formula & case & functional & remark & result \\
\hline
amorphous SiO$_{2}$ bearing 4.1 silicon-bound CH$_{3}$ groups per square nanometer & C atom (in C2H4; bonded to 2 H and C, and to C of the surface) of reacted C2H4 (turned into C3H7 (with CH3 from the slab, on Si)), adsorbate coverage of 0.69 per nm² & r2SCAN+rVV10 & one small patch, and a learned potential made the glass; other products may be lower & length of the C–H bond 1.09 Å; d(C–C) 1.54 Å; adsorbate–surface C–C bond length 1.52 Å; height z (z = 0 at the top heavy atom of the adsorbate-free surface) -0.4 Å \\
gas-phase reaction HfCp2Cl2 + HOSiH2OSiH2OH → Hf(OSiH2OSiH2OH)Cp2Cl + HCl & path: proton relay through the neighboring OH; second reactant: a molecular model of a pair of neighbouring silanols; surface modeled: silica & ωB97X-D3(BJ) & - & singlet TS entropy relative to isolated reactants (T = 298 K, p = 1 bar) -222.6 J/(mol K); ZPVE term in the enthalpy barrier for the singlet channel with respect to infinitely separated reactants -8.0 kJ mol⁻¹ \\
GaAs (gallium monoarsenide) & As self-interstitial ($\mathrm{As_{i}}$), charge 0, spin 1/2, about Cs symmetry, nucleus: As with 4 Ga at 2.42 to 2.46 Å, 4.03 Å from the atom with the most spin, mean of 2 alike & r2SCAN on HSE06 geometries & the isotropic part lacks core polarization; in a test radical the isotropic part was over 25% off the all-electron value & isotropic part of the ⁷⁵As hyperfine interaction 34.6 MHz; axial component T of the As-75 hyperfine tensor (A∥ = a$_{iso}$ + 2T) 3.93 MHz \\
the reaction CCHC(C)CO* → CCHCC* + CO* on Ru(10-11) & - & optB88-vdW//rev-vdW-DF2 & the same calculation in rev-vdW-DF2 missed its lab check & forward activation barrier from the adsorbed reactant 0.51 eV \\